Crystal; Symmetry; Case; Theory; Remark; Quadrupole coupling eQVzz/h of ¹¹⁵In [MHz]; Field-gradient asymmetry η; Net spin on the atom (in its Voronoi cell) [electrons]; Net s spin on the atom (in its PAW sphere) [electrons]; Net p spin on the atom (in its PAW sphere) [electrons]
monoclinic IGZO (InGaZnO4); P2/m, no. 10; interstitial O, Ga and Zn ordered in rows, charge +1, spin 1/2, about Cs symmetry, nucleus: In with 6 O at 2.12 to 2.31 Å, 2.31 Å from the atom with the most spin; DFT-HSE06; the state is in doubt; 196; 0.29; -0.001; -0.001; -0.002
bixbyite indium oxide; -; missing O atom, charge +1, spin 1/2, about C1 symmetry, nucleus: In with 6 O at 2.12 to 2.23 Å, 6.75 Å from the atom with the most spin; DFT-HSE06; probably depends on the cell's size; -110; 0.51; 0.007; 0.006; 0.001